Calculated properties

## Y2ScAlO6 (P-6m2)
DFT (PBEsol) results
hole conductivity effective mass (directional harmonic mean): 1.414 mₑ
Hill-averaged shear modulus GH: 76.84 GPa
Hill-averaged Young's modulus: 200.6 GPa
elastic stiffness coefficient c11: 259.6 GPa
elastic stiffness coefficient c12: 131.8 GPa

## ScGe₂SbTe₅ (P3m1), shear strain of +2.25% between the [11-20] and [0001] directions
DFT-LDA results
calculated direct gap Eg,dir: 0.373 eV

## RuCoSnAl intermetallic (P4mm), +2% (001) biaxial strain
DFT (PBEsol) results
average DOS within approximately ±0.2 eV of the Fermi level: 0.407 states/eV per atom
near-EF spin polarization: -8.85 %
largest atomic spin magnetic moment: 0.431 Bohr magnetons
strain energy per atom: 11.25 meV atom⁻¹
average of the two in-plane principal stresses (tension taken as positive): 6.411 GPa

## fluorite-type CoSi2 (Fm-3m)
WC results
remark: doubtful: it includes the strain energy of another functional's geometry
energy relative to the Cmce phase: -26.71 meV atom⁻¹

## SnPb₄SeTe₄ (R3m)
revTPSS results
remark: doubtful: it includes the strain energy of another functional's geometry
ΔHf: -0.41 eV per atom

## scandium aluminum nitride Sc₂AlN₃ (I4/mmm)
DFT (PBE) results
bulk modulus B: 202 GPa

## barium strontium zirconium oxide BaSrZr₂O₆ (Fm-3m)
DFT-LDA results
electron band mass: 0.47 mₑ

## Ru2Ni (P4/nmm), -2% biaxial strain in the (100) plane
r2SCAN meta-GGA results
volume per atom: 12.3 Å³ per atom